Calculated properties

Au₂S in Pn3̄m, no. 224, at 2 GPa
functional: rSCAN
electron effective mass: 0.20 m0

HfWTiC in P6̄m2, no. 187
functional: DFT-PBEsol
D(E) averaged from about 0.2 eV below to about 0.2 eV above EF: 0.964 states/eV per atom

KLiTe in P4/nmm, no. 129
functional: PET-OMAD-S (machine-learned potential)
arithmetic mean of the Voigt and Reuss shear moduli: 12.13 GPa
E_VRH: 30.15 GPa
second-order elastic constant C11: 38.80 GPa
second-order elastic constant C12: 7.95 GPa
second-order elastic constant C13: 13.34 GPa
second-order elastic constant C33: 29.29 GPa

InAl₂PAs₂ in I4̄m2, no. 119, -0.75% (001) biaxial strain
functional: GFN1-xTB (tight binding)
E_strain: 0.565 meV/atom
average of the two in-plane principal stresses (tension taken as positive): -0.521 GPa